Calculations on the gas-phase dissociative ionization e⁻ + MoF4Cl → MoF4 + Cl⁺ + 2 e⁻ with CCSD(T)//ωB97X-D3(BJ) (remark: not checked against measurements; some of this molecule's thresholds have a large triples correction) yield a thermochemical threshold at 0 K of 15.55 eV.

With PBEsol ΔSCF on r²SCAN+rVV10 geometries, we obtain for a Hf atom (in C7H13HfN2; bonded to 2 N and 5 C, and to O of the surface) of the adsorbed product of the step O-Hf(C5H5)(NMe2)2* + NH3 → O-Hf(C5H5)(NH2)(NMe2)* + HNMe2 (earlier: HfCp(NMe2)3 binds at O-H and loses NMe2 as HNMe2) on α-cristobalite SiO₂(101) slab with single (Q3) silanols at a coverage of 4.9 nm⁻² (adsorbed at an areal density of 0.61/nm²) (remark: not checked against measurements; the product may have lower forms; less sure for a transition metal in a compound) a core-level shift (CLS) of Hf 4f7/2 referenced to Hf with 3 N and 5 C bonded neighbors in the isolated HfCp(NMe2)3 molecule of 1.25 eV.

Calculations on near-interface V_O in a HfO₂/SiO₂/Si(001) heterostructure (0.1 Å into the amorphous HfO2 from interface 2, the first interface of SiO2 with HfO2, at a site bonded to 2 Hf + 1 Si) with TASK (remark: one site in one model; one charge is only metastable; the glass itself may hold the carrier; a nearby site is lower; a lower state of another sort isn't counted; the defect moves or rebonds away from this site; not converged with the cell's size; the same calculation in HSE06 missed its lab check) yield a +1/0 trap level above the silicon valence band edge of -0.55 eV.

Calculations on (cyclopentadienyl)tris(dimethylamido)hafnium adsorbed on a full inhibitor layer of butanethiol (bound by BuSH → C4H9S* + ½ H2; 5.7 per nm²), less one molecule per cell, on clean (0001) facet of Ru (A = 1.57 nm² per cell) with transition-state theory on r²SCAN+rVV10 (remark: not checked against measurements; with estimated vibrations) yield a log10 of the molecular desorption rate constant in s⁻¹ at 150 °C of 11.6.

With HSE06, we obtain for a near-interface oxygen vacancy at SiO₂/4H-SiC(112̄0) (0.0 Å into the amorphous SiO2 from interface 1, total charge 0, reaction: Si-Si + H2 → Si-H + H-Si) (remark: one path at one site in one model; may include a change elsewhere in the stack; the reactants have a lower arrangement; not checked against measurements) a forward barrier height of 1.84 eV and a total-energy change from initial to final state of -0.02 eV.

Calculations on LaAlO₃ with the perovskite structure ((001) film at +3% biaxial strain, space group Imma, pseudocubic axes a ≤ b) with LDA (remark: the same calculation in r2SCAN+rVV10 missed its lab check; r2SCAN+rVV10 missed a lab check of how strain shifts anatase's soft mode) yield a soft phonon frequency for polarization along a of 142 cm-1, a soft-mode wavenumber along b of 142 cm-1, a soft-mode frequency (E ∥ c) of 173 cm-1, a soft-mode fraction of the ionic dielectric constant along a of 0.50, a fraction of the b-axis ionic permittivity due to the soft mode of 0.51 and a soft-mode fraction of the ionic dielectric constant along c of 0.79.

Calculations on polar orthorhombic (Pca21) ZrO2 with Ba on 3.12% of the cation sites and compensating vacancies on 1.56% of the O sites (clamped to the polar phase's (001) plane at +1% biaxial strain, in its own lowest orientation, one quasi-random Zr31BaO63 cell) with LDA (remark: not checked against measurements) yield a shortest lattice parameter of the pseudocubic cell of 4.992 Å, an intermediate pseudocubic lattice parameter of 5.067 Å and a pseudocubic long-axis length of 5.284 Å.

With HSE06 on r²SCAN geometries, we obtain for an O atom (bonded to 3 In; to 4 In without the defect; 1.82 Å from the defect) at interstitial H (charge -1; as a hydroxyl; nearest metals In at 2.6 Å, In at 2.7 Å, In at 2.8 Å, In at 2.9 Å and In at 3.0 Å) in glassy In₂O₃ (remark: such values missed their lab check; a learned potential made the glass; metals trap two of the electrons, and in HSE06 such forms are almost never as stable as charge +1; includes a lasting rearrangement of the glass) a ¹⁷O QCC (C_Q) of -2.76 MHz.

With LAK on r²SCAN geometries, we obtain for an O atom (bonded to 1 In, 1 Ga and 2 Zn; 3.93 Å from the defect) at interstitial H (charge -1; as a hydroxyl; nearest metals Ga at 2.6 Å, Zn at 2.6 Å, Ga at 2.7 Å, Zn at 2.7 Å and In at 3.0 Å) in amorphous InGaZnO₄ quenched at 270 K/ps (remark: such values missed their lab check; a learned potential made the glass; it may ionize in a larger cell; metals trap two of the electrons, and in HSE06 such forms are almost never as stable as charge +1; includes a lasting rearrangement of the glass) a ¹⁷O QCC (C_Q) of 2.10 MHz.

Calculations on gaseous RhI4⁻ (singlet, anion of: rhodium tetraiodide) with B2GP-PLYP-D3(BJ)//ωB97X-D3(BJ) (remark: a ground state's spin is unsure) yield a triplet energy relative to the singlet (without ZPE) of 0.33 eV.

With r²SCAN-D4//ωB97X-D3(BJ), we obtain for the product-side complex on the gas-phase ligand-exchange pathway from MoF₆ + AlH(CH₃)₂ to MoHF₅ + Al(CH₃)₂F (2S+1 = 1) (remark: not checked against measurements) a H − H(separated reactants) at 298 K of -178.7 kJ mol⁻¹.

Calculations on Mo (Im-3m) (in tension along [210], other stresses relaxed) with r²SCAN yield an ε_trans (⊥ load, ⊥ [001]) at ε_axial = +1% of -0.4 %, an ε_trans (⊥ load, ⊥ [001]) at ε_axial = +2.5% of -1.0 %, an ε_trans (⊥ load, ⊥ [001]) at ε_axial = +5% of -1.8 %, an ε_trans (⊥ load, ⊥ [001]) at ε_axial = +7.5% of -2.7 %, an ε_trans (⊥ load, ⊥ [001]) at ε_axial = +10% of -3.6 % and an ε_trans (⊥ load, ⊥ [001]) at ε_axial = +12.5% of -4.5 %.

Calculations on Ge on Ga's site next to interstitial H in β-Ga2O3 (C2/m) (charge 0, at a 4-fold site of Ga, C1 symmetry, local vibrational mode: the highest of 3, mainly a stretch of Ge-H) with HSE06 at r²SCAN's lattice yield a harmonic frequency ω of 2000 cm-1.

Calculations on a regular Zn-O bond near the interface of amorphous HfO2 on amorphous InGaZn4O7 (1.9 Å into the amorphous InGaZn4O7 from interface 2, total charge 0, reaction: Zn-O + H2 → Zn-H + H-O) with RPBE (remark: one path at one site in one model; may include a change elsewhere in the stack; not checked against measurements) yield a forward barrier height of 0.78 eV, an activation energy of the reverse reaction of 0.26 eV and a total-energy change from initial to final state of 0.53 eV.

With HSE06, we obtain for a hydrogen–palladium defect pair (Hᵢ–Pd_Si) in diamond cubic Si (#227) (charge 0, spin 1/2, about C1 symmetry, nucleus: Si with 4 Si at 2.35 to 2.37 Å, 5.89 Å from the atom with the most spin) (remark: the isotropic part lacks core polarization) a smallest-magnitude principal value of the ²⁹Si hyperfine tensor of -16.2 MHz, an intermediate-magnitude principal value of the ²⁹Si hyperfine tensor of -16.8 MHz and a ²⁹Si A-tensor eigenvalue of greatest magnitude of -27.3 MHz.

Calculations on a surface W atom (bonded to 10 W, and to F of the adsorbate; level with the adsorbate-free surface's top heavy atom; one of 4 alike) beside intact adsorbed MoF6 on bare W(110) (coverage 0.88 per nm²) with r²SCAN+rVV10 (remark: partly dissociated, with a bond stretched by over 18%; at best metastable, as a reacted form is lower) yield a d_min(W–W) of 2.69 Å, an upper end of the W–W bond-length range of 3.29 Å and a d(W–F_ads) of 2.14 Å.

With PBE0-D3(BJ)//ωB97X-D3(BJ), we obtain for vapor-phase SiF₂ insertion into a bond of AlF₃ producing Al(SiF₃)F₂ a ΔH_rxn at 298 K of -123.8 kJ mol⁻¹.

Calculations on the conversion of aqueous [Ni(HO₂)(H₂O)₅]⁺ and HO₂⁻ into dissolved [Ni(HO₂)₂(H₂O)₄] plus H₂O (ligand, in any protonation state: peroxide) with r²SCAN-D4/SMD//B3LYP-D4 with no outer waters (remark: the same calculation in ωB97M-V/SMD missed its lab check; the method's mean absolute error on like measurements is 8.8 log units) yield a log stability constant (log₁₀ K) at 25 °C of 9.0.

With GGA-PBEsol, we obtain for C at the Cu/TiN coincidence phase boundary with (111) planes facing each other and Ti-terminated TiN (Γ = 1/0.66 atoms/nm², 4:3 interface supercell, twisted by 30°, TiN lattice strained -2.4% and -2.4%) (remark: not checked against measurements; an idealized interface, with no sites tried inside the TiN) a segregation energy at the most stable site, relative to an interstitial site in bulk Cu (negative = favorable segregation) of -2.20 eV.

With ωB97M-V//ωB97X-D3(BJ), we obtain for the unimolecular decomposition InH₂(OH)⁻ → OH + InH₂⁻ in vacuum (remark: not checked against measurements) a fragmentation energy at 0 K of 3.13 eV.

With LDA, we obtain for tetragonal (P42/nmc) Hf₀.₅Zr₀.₅O₂ doped with 6.25 at.% Ge (cation basis) (-3% biaxial strain relative to the polar phase's (111) plane, lowest-energy orientation for this phase, one Hf₁₅Zr₁₅Ge₂O₆₄ SQS cell) (remark: not checked against measurements; the tetragonal cell is distorted, and is tetragonal only on average) a direction-averaged optical permittivity of 5.26.

With optB88-vdW//rev-vdW-DF2, we obtain for SiHI₃ bound to the Si-terminated (210) face of TiSi (unit cell with b < c < a) (remark: the same calculation in rev-vdW-DF2 missed its lab check on binding energies; an adsorbate has partly split; some starts fell apart, so it may be short-lived) a harmonic free energy of adsorption at 10 Pa and 200 °C of -0.88 eV, a harmonic free energy of adsorption at 10 Pa and 300 °C of -0.62 eV and a harmonic free energy of adsorption at 10 Pa and 400 °C of -0.36 eV.

With r²SCAN, we obtain for substitutional Ti solute on the Os site at the (0001) deformation fault (I2) in Os (#194) a Bader charge of Ti at the site nearest the fault plane of 1.53 e, a dNN(Ti), site closest to fault plane of 2.712 Å, a QTAIM charge of Ti at a site remote from the fault of 1.51 e, a Ti nearest-neighbour distance far from the fault plane of 2.688 Å and a relaxation volume at a bulk-like site far from the fault plane of 1.2 Å3.

With HSE06, we obtain for Li₂Ta₃N₅ (#12) (r2SCAN-relaxed structure, b < c < a) a Fermi velocity averaged over the Fermi surface of 7.46 ×10⁵ m/s.